Calculated properties

Compound & Space group & Theory & Remark & Volume [Å³ per atom] \\
\hline
YScS2 & P4/mmm, #123 & LDA & - & 18 \\
La2Ru3Pt & R-3m, #166 & r2SCAN & - & 19 \\
Lu3AgO6 & P2/m, #10 & MACE-MPA-0 (machine-learned potential) & - & 13 \\
Hg4SSeTe2 & Amm2 & Stillinger-Weber (force field) & - & 30 \\
Ti4CoIrAl4 & P-1, #2 & PBEsol & doubtful: it relaxed to a cell whose proportions differ from the given one's by over 8% & 15 \\
Mg2Cd3O5 & Imm2 & PBEsol & - & 14 \\
SrAuAs & P63/mmc & r2SCAN & - & 25 \\
Rh5Au4 & I4/mmm, #139 & BEEF-vdW & - & 16 \\